Computed values

amorphous SiO2 with 4.1 OH/nm², H2O adsorbed on a full inhibitor layer of (dimethylamino)trimethylsilane (bound by SiMe3(NMe2) + H* → SiC3H9* + C2H7N; 2.8 per nm²), 1.45 nm² surface unit cell; transition-state theory on HSE06-D3(BJ)//r2SCAN+rVV10 (remark: r2SCAN+rVV10 missed its lab check on layers' densities and losses; one patch of a glass that a learned potential made; the slab has a lower form); activation energy for molecular desorption from the Arrhenius equation at 250 °C: 0.39 eV; decadic logarithm of the molecular desorption rate constant in s⁻¹ at 150 °C: 10.7; decadic logarithm of the molecular desorption rate constant in s⁻¹ at 250 °C: 11.6; decadic logarithm of the molecular desorption rate constant in s⁻¹ at 350 °C: 12.2; decadic logarithm of the molecular desorption rate constant in s⁻¹ at 450 °C: 12.6
amorphous Si3N4 with 4.3 NH2 and 4.3 NH per 100 Å² of surface, HfCl4 adsorbed on a full inhibitor layer of benzenethiol (bound by PhSH + NH2* → C6H5S* + NH3; 3.4 per nm²), less one molecule per cell,, 1.16 nm² surface unit cell; transition-state theory on HSE06-D3(BJ)//r2SCAN+rVV10 (remark: not checked against measurements; one patch of a glass that a learned potential made; the slab has a lower form; with estimated vibrations); activation energy for molecular desorption from the Arrhenius equation at 250 °C: 1.53 eV; decadic logarithm of the molecular desorption rate constant in s⁻¹ at 150 °C: 0.3; decadic logarithm of the molecular desorption rate constant in s⁻¹ at 250 °C: 3.8; decadic logarithm of the molecular desorption rate constant in s⁻¹ at 350 °C: 6.2